1. Zr4Ir4Cu4Al3Ga (P-43m, no. 215): DFT-r2SCAN formation energy per atom -0.7 eV/atom
2. CuO (Fm-3m): DFT-PBEsol electronic density of states near the Fermi level (within about 0.4 eV) 0.720 states/eV per atom
3. Rb4K2Fe2O5 (Cm), Ba substituting for K, 1 in 4: DFT-HSE06 calculated largest spacing between adjacent energy levels near the Fermi level 2.546 eV, calculated ε(lowest unoccupied) − ε(highest occupied) 0.000 eV
4. Sc2In3AlN6 (P31m, no. 157), oxygen substitutional on nitrogen (next to 3 In and 1 Sc), x_O = 16.7%: DFT-PBEsol reflectance (589 nm) 15.57 %, refractive index at 589 nm 2.262, extinction coefficient κ (λ = 589 nm) 0.277, refractive index at 193 nm 1.886, extinction coefficient κ (λ = 193 nm) 1.764
5. In6NP5 (Pmm2, no. 25), neutral nitrogen self-interstitial, 24-atom cell, μi = μi(pure element): DFT-r2SCAN energy of formation 1.8 eV
6. SrAuP(1 0 0) (I-4m2, no. 119), film 8.6 angstroms in thickness: DFT-HSE06 calculated band gap Eg 0.0 eV
7. Ti2CO, (110) film, about 8 Å thick, with Ni for the outermost Ti: DFT-HSE06 electronic density of states near the Fermi level (within about 0.2 eV) 0.242 states/eV per atom
8. ZrS2, vanadium substitutional on zirconium in a sheet, x_V = 25%: HLE16 net spin magnetisation per cell 1 μ_B, maximum site-projected spin moment 2.020 μ_B